DFT results

Calculations on a Zn atom (bonded to 4 O; 2.64 Å from the defect) at an O vacancy holding one H (charge -1; as H on metal; the missing O was bonded to 2 In and 1 Ga; nearest metals Ga at 1.5 Å, In at 1.8 Å, In at 2.3 Å, Zn at 3.1 Å and Zn at 3.2 Å) in InGaZnO4 quenched into the amorphous state at 3 K ps⁻¹ with DFT-r2SCAN (remark: not checked against measurements; a learned potential made the glass; it may ionize in a larger cell; metals trap two of the electrons, and in HSE06 such forms are almost never as stable as charge +1; without the cell's charged background, about 0.2 eV higher per unit of positive charge; with the core hole its sign may differ) yield a ΔEB(Zn 1s, initial state) with respect to the pristine-film Zn average of -0.15 eV and a defect-induced initial-state shift in the Zn 1s binding energy of the same atom of -0.21 eV.